* a free-standing (-111) film of 5 cation layers cut from monoclinic (P21/c) ZrO2, with 4 HF taken up on each face per 44 Å² cell: one-shot HSE06 on r2SCAN+rVV10 orbitals and geometries (remark: not checked against measurements; sensitive to the arrangement of H; the k-mesh can miss a band edge) electron affinity (from the bulk band edge, mean of both faces) 2.16 eV
* amorphous form of Ga₂O₃, Ga atom (bonded to 4 O; 2.59 Å from the defect) at interstitial H (charge -1; as a hydroxyl; nearest metals Ga at 2.4 Å, Ga at 2.5 Å, Ga at 2.5 Å, Ga at 2.6 Å and Ga at 2.7 Å): LAK on r2SCAN geometries (remark: such values missed their lab check; a learned potential made the glass; metals trap two of the electrons, and in HSE06 such forms are almost never as stable as charge +1; includes a lasting rearrangement of the glass) quadrupole coupling C_Q of ⁷¹Ga 19.9 MHz